First-principles data

SrScPO (Pmc2₁, No. 26), neutral oxygen vacancy (VO), 32-atom cell, from the pure elements by PBEsol -> formation enthalpy 6.68 eV
NbMoS2Se2 (P-1), neutral Se-on-S antisite (next to 2 Mo and 1 Nb), 24-atom cell, from the pure elements by r2SCAN+rVV10 -> formation enthalpy 0.44 eV
Al₂PAs (R3̄m, No. 166), neutral arsenic on the phosphorus site (AsP), 32-atom cell, from the pure elements by LDA -> formation enthalpy 0.30 eV
Ta₂Sn₃SSe₉ (P1, No. 1), neutral selenium vacancy (VSe) (site 1 of 9), 30-atom cell, from the pure elements by rVV10 -> formation enthalpy 1.74 eV
CaLa₃Pt₈ (R3m, No. 160), neutral platinum vacancy (VPt) (site 2 of 4), 48-atom cell, from the pure elements by MACE-MPA-0 (machine-learned potential) -> formation enthalpy 2.38 eV
BaLaO (P4/nmm, No. 129), neutral oxygen vacancy (VO), 24-atom cell, from the pure elements by r2SCAN -> formation enthalpy 6.62 eV
Sr₂IrZn (R3m, No. 160), neutral iridium on the zinc site (IrZn), 28-atom cell, from the pure elements by SG4 (remark: doubtful: it includes the strain energy of another functional's geometry) -> formation enthalpy 0.40 eV
CsLiMgS₂ (I4̄m2, No. 119), neutral native cesium interstitial (Csᵢ), 25-atom cell, from the pure elements by r2SCAN+D4 -> formation enthalpy 3.73 eV
MgHgSeTe (Pmm2, No. 25), neutral magnesium vacancy (VMg), 32-atom cell, from the pure elements by PBEsol (remark: doubtful) -> formation enthalpy 3.48 eV
rutile-type zirconium oxide, neutral oxygen vacancy (VO), 24-atom cell, O-rich by LDA (remark: doubtful: it includes the strain energy of another functional's geometry) -> formation enthalpy 7.52 eV
YNb₃Fe₈ (P3m1, No. 156), neutral nitrogen interstitial (Nᵢ), 36-atom cell, from the pure elements by r2SCAN -> formation enthalpy -1.32 eV
In₃Ga₃N₄As₂ (P3m1, No. 156), neutral arsenic on the gallium site (AsGa) (site 2 of 3), 36-atom cell, from the pure elements by r2SCAN -> formation enthalpy 2.25 eV
Sc₃RuPd₂ (P4/mmm, No. 123), neutral scandium on the ruthenium site (ScRu), 24-atom cell, from the pure elements by MS0 (remark: doubtful: it includes the strain energy of another functional's geometry) -> formation enthalpy 2.68 eV
MgPtAl (Pnma, No. 62), neutral native aluminum interstitial (Alᵢ), 24-atom cell, from the pure elements by LDA (remark: doubtful: it includes the strain energy of another functional's geometry) -> formation enthalpy 1.52 eV
Ta₄VN₅ (P6̄m2, No. 187), neutral boron interstitial (Bᵢ), 40-atom cell, from the pure elements by PBEsol -> formation enthalpy 3.99 eV
TiAl₆ (C2/m, No. 12), neutral titanium vacancy (VTi), 56-atom cell, Ti-rich by vdW-DF-C09 (remark: doubtful: it includes the strain energy of another functional's geometry) -> formation enthalpy 1.83 eV
HfZr₂NbZn₈ (Cm, No. 8), neutral zirconium vacancy (VZr) (next to 1 Nb, 12 Zn and 3 Zr), 36-atom cell, from the pure elements by PBEsol -> formation enthalpy 2.09 eV
Ga₃Al₃P₅Sb (P3m1, No. 156), neutral aluminum on the gallium site (AlGa) (site 2 of 3), 36-atom cell, from the pure elements by PET-OMAD-S (machine-learned potential) -> formation enthalpy -0.01 eV
VRuCoPt (Pmmm, No. 47), neutral ruthenium on the vanadium site (Ru(V)), 32-atom cell, from the pure elements by r2SCAN+SOC (remark: doubtful: it includes the strain energy of another functional's geometry) -> formation enthalpy 2.21 eV
Hf₄ZnN₂S (P6̄m2, No. 187), neutral sulfur vacancy (VS), 32-atom cell, from the pure elements by PET-OMAD-S (machine-learned potential) -> formation enthalpy 3.48 eV
Ga₂AlNP₂ (Cm, No. 8), neutral gallium vacancy (VGa) (site 1 of 4), 36-atom cell, from the pure elements by PBEsol -> formation enthalpy 0.74 eV
Ga4AsSb3 (P-4m2), neutral Sb-on-As antisite, 32-atom cell, from the pure elements by PBEsol -> formation enthalpy 0.24 eV
Ta₂Mo₃ (I4/mmm, No. 139), neutral molybdenum vacancy (VMo) (14-fold site), 25-atom cell, Mo-rich by PET-MAD-S 1.6 (machine-learned potential) -> formation enthalpy 3.57 eV
TiSi₂C₃ (P3m1, No. 156), neutral silicon on the carbon site (SiC) (next to 4 Si), 54-atom cell, from the pure elements by MACE-MPA-0 (machine-learned potential) -> formation enthalpy 1.53 eV